Simulation summary

We ran HSE06 on NbCuNi (space group Pma2) (2 + 2 superlattice) and found that its density of states N(E) averaged over approximately E$_{F}$ ± 0.4 eV is 0.958 states/eV per atom. We ran PBEsol on Cr$_{6}$SnGe (space group P$\bar{3}$m1) (m/n superlattice, m = 2, n = 2) and found that its density of states N(E) averaged over approximately E$_{F}$ ± 0.4 eV is 1.193 states/eV per atom. When Nb$_{6}$GeSb (space group P$\bar{4}$m2) (m/n superlattice, m = 2, n = 2) is calculated with HSE06, the density of states N(E) averaged over approximately E$_{F}$ ± 0.4 eV is 0.667 states/eV per atom. We ran r2SCAN on Pt2Pd2SiGe (space group P4/nmm) (2 + 2 superlattice) and found that its density of states N(E) averaged over approximately E$_{F}$ ± 0.4 eV is 0.203 states/eV per atom. When Cu$_{2}$SiGeAs$_{2}$Te$_{2}$ (space group R3m) (m/n superlattice, m = 1, n = 1) is calculated with r2SCAN, the density of states N(E) averaged over approximately E$_{F}$ ± 0.4 eV is 0.270 states/eV per atom. We ran BEEF-vdW on V$_{2}$InC (space group P6$_{3}$/mmc) and found that its density of states N(E) averaged over approximately E$_{F}$ ± 0.4 eV is 0.734 states/eV per atom. When Rh$_{2}$AlIn (space group P$\bar{3}$m1) (m/n superlattice, m = 3, n = 3) is calculated with PBEsol, the density of states N(E) averaged over approximately E$_{F}$ ± 0.4 eV is 0.417 states/eV per atom. We ran r2SCAN+D3(BJ)-ATM on TaNbTe$_{4}$ (space group P3m1) (m/n superlattice, m = 4, n = 4) and found that its density of states N(E) averaged over approximately E$_{F}$ ± 0.4 eV is 0.706 states/eV per atom. We ran r2SCAN on HgSbAs (space group R3m) and found that its density of states N(E) averaged over approximately E$_{F}$ ± 0.4 eV is 0.293 states/eV per atom. When Zn$_{2}$SeS (space group P4/nmm) (m/n superlattice, m = 2, n = 2) is calculated with r2SCAN, the density of states N(E) averaged over approximately E$_{F}$ ± 0.4 eV is 0.203 states/eV per atom. We ran r2SCAN on Ti5Cr (space group P-62m) and found that its density of states N(E) averaged over approximately E$_{F}$ ± 0.4 eV is 1.224 states/eV per atom, its spin polarization near the Fermi level is 16.13 % and its largest atomic spin magnetic moment is 3.297 μB. When HfRuSi (space group P$\bar{6}$m2) is calculated with HSE06, the density of states N(E) averaged over approximately E$_{F}$ ± 0.4 eV is 0.458 states/eV per atom and the frequency of the highest optical mode at Γ in the computed cell is 358.1 cm^-1.